Computed values

According to PBEsol, the (010) surface of P4N6O (Pnnm) (6.9 Å film) has a CBM depth below vacuum of 4.42 eV.
According to r2SCAN+rVV10, the (110) surface plane of Sr3BeN2O (P4/mmm) (t_film = 7.9 Å) has a CBM depth below vacuum of 1.76 eV.